Simulation summary

W substituting for Ru at the Σ5 (210)[001] symmetric tilt grain boundary in CsCl-type RuAl, substituting for Ru 2.8 Å from the boundary plane, one solute atom per 1.19 nm²
functional: DFT-r2SCAN
remark: not checked against measurements
impurity segregation energy with respect to a substitutional lattice site in bulk RuAl (negative if bound): -0.79 eV

Ti substituting for Ru at the coincidence interface of RuAl(110) with Ta-terminated WC-type TaN(0001), one solute atom per 1.51 nm², matched at 6:10 surface cells, rotated by 24.7°, TaN strained by 1.6% and -0.5%
functional: DFT-PBEsol
remark: not checked against measurements; an idealized interface, with no sites tried inside the TaN
E<sub>seg</sub> at the most stable segregation site, relative to a substitutional site in bulk RuAl (negative if bound): -0.01 eV

Ni on the Ru site at the coincidence interface between RuAl(110) and Ti-terminated TiN(111), one solute atom per 1.64 nm², matched at 13:21 surface cells, rotated by 11.3°, TiN strained by 1.7% and -1.2%
functional: DFT-PBEsol
remark: not checked against measurements; an idealized interface, with no sites tried inside the TiN
E<sub>seg</sub> at the most stable segregation site, relative to a substitutional site in bulk RuAl (negative if bound): -0.04 eV

manganese substituted for ruthenium at the coincidence interface of RuAl(110) and oxygen-terminated alpha-quartz SiO<sub>2</sub>(0001), substituting on the most compressed Ru site, one solute atom per 1.26 nm², matched at 10:6 surface cells, rotated by 0°, SiO2 strained by 1.1% and -1%
functional: DFT-r2SCAN
remark: not checked against measurements; an idealized interface, with no sites tried inside the SiO2; the partner has distorted; the host has moments that may be an artifact; the interface was relaxed in a higher electronic state
impurity segregation energy with respect to a substitutional lattice site in bulk RuAl (negative if bound): 0.02 eV